Simulation summary

monoclinic CaSn2Zn2 [C2/m] / DFT (r2SCAN) / elastic constant (C46) -3.6 GPa
monoclinic NiPt3Te8 [C2/m] / r2SCAN+rVV10 / mean Bader basin volume (Ni) 13.0 Å³ / mean Bader basin volume (Pt) 20.9 Å³ / mean Bader basin volume (Te) 27.1 Å³
tetragonal Mn4RhV5 [P4/mmm] / DFT (r2SCAN) / elastic constant (C11) 207 GPa / elastic constant (C12) 57.5 GPa / elastic constant (C13) 67.4 GPa / elastic constant (C33) 182 GPa / elastic constant (C44) 93.4 GPa / elastic constant (C66) 86.4 GPa
trigonal BiCl6PbTl [P-31c] / hybrid DFT (HSE06) / calculated band gap 3.69 eV